At the rev-vdW-DF2 level, the elementary step *Mo(acac)2 → *Mo(acac) + *acac on the Mo(111) facet (acac: acetylacetonate) (remark: an earlier saddle may be higher) shows a molybdenum-oxygen distance in the activated complex (bond being broken) of 3.38 angstrom, a magnitude of the imaginary frequency at the transition state in the rigid-slab approximation of 22 cm⁻¹, a net Bader charge of the adsorbate at the transition state of -2.65 e and a ΔE_ZPE‡ for the forward reaction of -0.03 eV.